When FeNi₄Al₃ intermetallic (Cmmm, #65) is calculated with DFT (PBEsol) (remark: not the ground state), the V/N is 11.5 Å³ per atom.